Computed values

Crystal & Space group & System & Functional & Remark & Result \\
\hline
Ba$_{2}$OTe & P4/nmm, no. 129 & constrained to the Sr$_{2}$OTe lattice & DFT (PBEsol) & - & lowest optical phonon at the zone centre (negative if imaginary) 32.32 cm⁻¹ \\
Au5Sn & R32 & at 10 GPa & DFT (PBEsol) & without LO-TO splitting & top optical phonon 166 cm-1 \\
YCu3P & I4mm & - & HSEsol+SOC & - & density of states within about 0.2 eV of the Fermi level 0.288 states/eV per atom \\
SrZnOTe & P63mc & -1.5% biaxial strain in the (10-10) plane & r2SCAN meta-GGA & - & static permittivity 10.7 \\
CsCa$_{2}$TaO$_{5}$ & Immm, no. 71 & - & CAM-B3LYP & without LO-TO splitting & top optical phonon 745 cm-1 \\
Sc$_{6}$Ni$_{2}$RuIr$_{3}$ & C2/m, no. 12 & - & r2SCAN+rVV10 & - & density of states within about 0.4 eV of the Fermi level 0.407 states/eV per atom; energy of mixing from Sc2RuIr and Sc2NiIr in the P4/mmm structure -13.58 meV/atom \\
Cd$_{2}$Be$_{2}$STe$_{3}$ & P3m1, no. 156 & - & vdW-DF3-opt1 & - & volume 25.7 Å³/atom \\
HgTl2PbBr4 & C2/m & -2.25% biaxial strain in the (010) plane & r2SCAN meta-GGA & without LO-TO splitting & top optical phonon 131 cm-1 \\
Mg$_{2}$Ti$_{2}$Zr & I4/mmm, no. 139 & - & PET-OMAD-S (machine-learned potential) & doubtful: it relaxed to a cell whose proportions differ from the given one's by over 8%; without LO-TO splitting & top optical phonon 249 cm-1 \\
InGaS$_{2}$Se & Cmc2$_{1}$, no. 36 & uniaxial strain ∥ [010]: -2.25% & r2SCAN+D3(BJ) & - & volume 22.9 Å³/atom \\
LaNiO$_{4}$ & P$\bar{1}$, no. 2 & uniaxial strain ∥ [001]: +1% & PET-OMat-S (machine-learned potential) & - & lowest optical phonon at the zone centre (negative if imaginary) 90.45 cm⁻¹ \\
W$_{2}$P$_{3}$ & P6$_{3}$/mmc, no. 194 & - & optPBE-vdW & - & volume 16.7 Å³/atom \\